First-principles data

CaV2O5 (space group P21/m, No. 11), lead-on-vanadium substitution (Pb_V), 1 in 8 | r2SCAN | substitution energy: 5.35 eV
hcp Fe (space group P63/mmc), Ta substituting for Fe, 1 in 36 | SevenNet-l3i5 (machine-learned potential) (remark: doubtful: it relaxed to a cell whose proportions differ from the given one's by over 8%) | substitution energy: -0.46 eV
L12 Pt3Ag (space group Pm-3m, No. 221), iron-on-platinum substitution (Fe_Pt), 1 in 24 | PBEsol | substitution energy: -0.01 eV
Ba4Ag2Ga (space group R-3m, No. 166), lead-on-silver substitution (Pb_Ag), 1 in 8 | r2SCAN+SOC (remark: doubtful: it includes the strain energy of another functional's geometry) | substitution energy: -1.04 eV